First-principles data

gas-phase ligand exchange Ir(cod)Cp + AlH3 → IrH(cod) + AlH2Cp, cod: 1,5-cyclooctadiene by ωB97X-D3(BJ) -> length of the first reactant's iridium–carbon bond undergoing reaction 2.19 angstrom, Ir-C Mayer BO (reacting bond, reactant 1) 1.99, Hirshfeld charge q_Ir in reactant 1 0.19 e, length of the reacting Al–H bond in the second reactant 1.59 angstrom, Mayer bond order of the reacting Al-H bond in the second reactant 0.95, charge on the aluminum centre in the second reactant by Hirshfeld partitioning 0.49 e